Simulation summary

1. Ge$_{2}$N$_{2}$O (space group Cmc2$_{1}$), (010) face, 8.8 Å slab: HSE06@PBE calculated min. direct gap 2.909 eV